At the HSE06 level, intermetallic Ti3In (P4/mmm) shows a density of states within about 0.2 eV of the Fermi level of 0.693 states/eV per atom and a mean Fermi velocity of 4.149 10⁵ m/s.

According to r2SCAN+SOC, beta-W-type Nb3In ((110) plane strained biaxially by +1%) has a density of states within about 0.2 eV of the Fermi level of 1.380 states/eV per atom, an energy relative to the unstrained cell of -0.289 meV/atom and a mean in-plane stress, positive in tension of 0.142 GPa.

According to rSCAN, the titanium ruthenium tungsten nitride TiRuW2N4 (Pmm2) (in the TiNbW2N4 lattice) has a density of states within about 0.2 eV of the Fermi level of 0.500 states/eV per atom.

At the rSCAN level, intermetallic PdNi2Al (P4/mmm) (-1% uniaxial deformation along [001]) shows a density of states within about 0.2 eV of the Fermi level of 0.641 states/eV per atom, a mean Fermi velocity of 3.205 10⁵ m/s, a spin polarisation near the Fermi level of -65.59 % and a largest spin moment on one atom of 0.410 μB.

According to HSE06, BaMgPt2Al (I-4m2) has a density of states within about 0.2 eV of the Fermi level of 0.374 states/eV per atom.

At the HSE06 level, L12 Pt3In (Pm-3m) (+2.4% uniaxial deformation along [001]) shows a density of states within about 0.2 eV of the Fermi level of 0.603 states/eV per atom, a mean Fermi velocity of 4.825 10⁵ m/s, an energy relative to the unstrained cell of 4.983 meV/atom and a uniaxial stress, positive in tension of 3.941 GPa.

According to optB86b-vdW, intermetallic CrNi5 (Cmmm) (in the WNi5 lattice) has a density of states within about 0.2 eV of the Fermi level of 1.692 states/eV per atom, a spin polarisation near the Fermi level of 41.65 % and a largest spin moment on one atom of 1.936 μB.

At the SCAN level, intermetallic TaAu3 (P-6m2) shows a density of states within about 0.2 eV of the Fermi level of 0.409 states/eV per atom, a mean Fermi velocity of 6.465 10⁵ m/s and an energy relative to the P4/mmm structure of 84.93 meV/atom.